Simulation summary

O substituting for N (site 1 of 2) in monoclinic Y5ZrN6 [#12] (site fraction 1/18) was studied in DFT-PBEsol, where its density of states within about 0.4 eV of the Fermi energy equals 0.154 states/eV per atom.
orthorhombic trinickel boride [#63] was studied in DFT (LDA), where its density of states within about 0.4 eV of the Fermi energy equals 0.844 states/eV per atom.
Cu substituting for Mg in tetragonal Mg2Pt9Ag [#123] (site fraction 1/4) was studied in vdW-DF-C09, where its density of states within about 0.4 eV of the Fermi energy equals 0.815 states/eV per atom.
A neutral N vacancy (site 3 of 3) in In3AlN3As [P3m1] (32-atom cell) was studied in DFT (LDA), where its density of states within about 0.4 eV of the Fermi energy equals 0.129 states/eV per atom.
Within HISS, cubic Ag7Al [#225] (remark: doubtful) is found to have a density of states within about 0.4 eV of the Fermi energy of 0.190 states/eV per atom.
The neutral Sn self-interstitial in monoclinic Hf2Sn2S5Te3 [#8] (36 atoms per supercell) was studied in DFT (LDA), where its density of states within about 0.4 eV of the Fermi energy equals 0.227 states/eV per atom.
Within DFT-PBEsol, Ag substituting for Cu in rhombohedral Sc4IrCu2Al [#166] (site fraction 1/8) is found to have a density of states within about 0.4 eV of the Fermi energy of 0.625 states/eV per atom.
monoclinic Ca3Mg2Ag [#12] was studied in DFT (r2SCAN), where its density of states within about 0.4 eV of the Fermi energy equals 0.737 states/eV per atom.
tetragonal Co3Pd [#139] was studied in DFT (LDA), where its density of states within about 0.4 eV of the Fermi energy equals 1.206 states/eV per atom, its spin polarization near EF equals -65.53 % and its largest atomic spin magnetic moment equals 1.699 μ_B.
Sc4Pd2AuAg [R-3m] was studied in DFT (r2SCAN), where its density of states within about 0.4 eV of the Fermi energy equals 0.715 states/eV per atom.
Si substituting for Ge (site 3 of 3) in tetragonal Y2Pt3AlGe4 [#115] (site fraction 1/16) was studied in r2SCAN+SOC, where its density of states within about 0.4 eV of the Fermi energy equals 0.253 states/eV per atom.
Within DFT-PBEsol, filled skutterudite BaFe4Sb12 is found to have a density of states within about 0.4 eV of the Fermi energy of 0.745 states/eV per atom, a spin polarization near EF of -41.93 % and a largest atomic spin magnetic moment of 0.495 μ_B.
Within SOGGA, tetragonal Pd3ZnIn2 [#123] is found to have a density of states within about 0.4 eV of the Fermi energy of 0.383 states/eV per atom.
LaTa2Ir2 [I4/mmm] was studied in OFR2, where its density of states within about 0.4 eV of the Fermi energy equals 0.610 states/eV per atom.
Ti substituting for Y (next to 6 Se) in Y4Se3S [Pm-3m] (1 in 16) was studied in MS1 (remark: doubtful: the average over energy may be far from the value at the Fermi level itself, and can even change the other way), where its density of states within about 0.4 eV of the Fermi energy equals 0.509 states/eV per atom.
Ag substituting for Hf in CdI2-type hafnium(IV) telluride (site fraction 1/9) was studied in HSE12s, where its density of states within about 0.4 eV of the Fermi energy equals 0.254 states/eV per atom.
Within DFT-PBEsol, Au substituting for Ag (4-fold site) in tetragonal BaAg2BiP [#129] (site fraction 1/16) is found to have a density of states within about 0.4 eV of the Fermi energy of 0.258 states/eV per atom.
Ge substituting for Al (site 1 of 2) in IrAl3 [Pnma] (1 in 24) was studied in hybrid DFT (HSE06), where its density of states within about 0.4 eV of the Fermi energy equals 0.199 states/eV per atom.
Within SG4, a neutral vacancy on the Rh sublattice in tetragonal Mg2Rh [#139] (27 atoms per supercell) is found to have a density of states within about 0.4 eV of the Fermi energy of 0.366 states/eV per atom.
Within hybrid DFT (HSE06), monoclinic Mn2Co4AlSi [#12] is found to have a density of states within about 0.4 eV of the Fermi energy of 0.549 states/eV per atom, a spin polarization near EF of -36.30 % and a largest atomic spin magnetic moment of 3.531 μ_B.
Within BEEF-vdW, a substitutional Cd impurity in alpha-titanium (site fraction 1/36) is found to have a density of states within about 0.4 eV of the Fermi energy of 1.325 states/eV per atom.
Al substituting for Sn (site 1 of 4) in Sn4S3SeTe4 [P3m1] (1 in 12) was studied in rev-vdW-DF2, where its density of states within about 0.4 eV of the Fermi energy equals 0.351 states/eV per atom.
Within rMS-RPBEl, hexagonal Ba3Ga5 [#194] is found to have a density of states within about 0.4 eV of the Fermi energy of 0.438 states/eV per atom.
Within r2SCAN+SOC, the neutral Se self-interstitial in monoclinic Y6CSe5 [#12] (36 atoms per supercell) is found to have a density of states within about 0.4 eV of the Fermi energy of 0.333 states/eV per atom.
The neutral Sn self-interstitial in monoclinic Sn4AsTe2S [#10] (32 atoms per supercell) was studied in r2SCAN+rVV10, where its density of states within about 0.4 eV of the Fermi energy equals 0.246 states/eV per atom.
A neutral vacancy on the vanadium sublattice in cubic V6CrGe [#200] (32 atoms per supercell) was studied in DFT (r2SCAN), where its density of states within about 0.4 eV of the Fermi energy equals 0.977 states/eV per atom.
A neutral O interstitial defect in tetragonal nickel monoaluminide [#141] (36 atoms per supercell) was studied in SOGGA, where its density of states within about 0.4 eV of the Fermi energy equals 0.277 states/eV per atom.
Within SCAN, Mo substituting for W in tetragonal WFeCo2 [#123] (site fraction 1/8) is found to have a density of states within about 0.4 eV of the Fermi energy of 0.720 states/eV per atom.
Within DFT (LDA), the neutral Pd self-interstitial in tetragonal MnPt4PdAs [#123] (28 atoms per supercell) is found to have a density of states within about 0.4 eV of the Fermi energy of 0.457 states/eV per atom, a spin polarization near EF of 32.68 %, a net magnetic moment of the simulation cell (spin only) of 17.26 μ_B and a largest atomic spin magnetic moment of 3.826 μ_B.
Au4ZnGe [Fddd] was studied in optPBE-vdW, where its density of states within about 0.4 eV of the Fermi energy equals 0.364 states/eV per atom.
Within SCAN, S substituting for B (site 2 of 3) in tetragonal yttrium tetraboride [#127] (dopant: S, 3.12%) is found to have a density of states within about 0.4 eV of the Fermi energy of 0.130 states/eV per atom.
The neutral Ag self-interstitial in tetragonal Ca2Ag3AlSn4 [#115] (30 atoms per supercell) was studied in HISS, where its density of states within about 0.4 eV of the Fermi energy equals 0.167 states/eV per atom.